Calculated properties

r2SCAN+rVV10 gives the reaction O-H* + HfCp2Cl2 → O-Hf(C5H5)Cl2* + CpH (HfCp2Cl2 = dichlorobis(cyclopentadienyl)hafnium) at a full inhibitor layer of bis(dimethylamino)dimethylsilane (bound by SiMe2(NMe2)2 + H* → SiC4H12N* + C2H7N; 2.1 per nm²) on amorphous SiO$_2$ film surface with an areal OH density of 4.1/nm² (1.45 nm² cell) (remark: not checked against measurements; one patch of a glass that a learned potential made; the slab has a lower form) an apparent activation energy relative to the separated reactants of 1.51 eV, an energy barrier with respect to the adsorbed state of 2.37 eV, a change in transition-state energy due to the inhibitor (inhibited − uninhibited, most favorable site on each) of 1.44 eV, a ΔE, separated reactants → adsorbed products of 0.97 eV and a ΔE$_r$ for non-interacting reactants going to non-interacting products of 0.44 eV.
r2SCAN molecular dynamics predicts that one impact of a neutral 25 eV Ar atom on bare Ru(0001) (incident along the normal, aimed at a point 0.1 Å from the middle of the widest gap between the top atoms, on a line that passes 1.46 Å from Ru at the top and 1.58 Å from Ru at the top, slab at 0 K, depths below the host's highest atom, negative above it) (remark: one trajectory, not a mean) has a nearest-neighbor distance of the projectile at t = 35.8 fs of 1.74 angstrom, a nearest-neighbor distance of the projectile at t = 66.7 fs of 2.57 angstrom, a nearest-neighbor distance of the projectile at t = 86.5 fs of 2.94 angstrom, a nearest-neighbor distance of the projectile at t = 103.6 fs of 3.28 angstrom, a nearest-neighbor distance of the projectile at t = 120.1 fs of 3.70 angstrom and a nearest-neighbor distance of the projectile at t = 136.4 fs of 4.19 angstrom.